gaseous Ta(SiMe3)Cl4, name: tetrachloro(trimethylsilyl)tantalum
functional: ωB97X-D3(BJ)
largest Cl-Ta-Si angle: 114 degrees

gaseous Ta(SiH3)Cl4⁻, doublet, anion of: tetrachloro(silyl)tantalum
functional: ωB97X-D3(BJ)
largest Cl-Ta-Si angle: 111 degrees